CaVO3 (Imma), double counting: following, kelvin: 600
functional: PBEsol+DMFT at 600 K
magnetic-ion contribution to the states at the poorer edge of the DMFT gap (0 if there is no gap or a wide band sets it): 0.0 %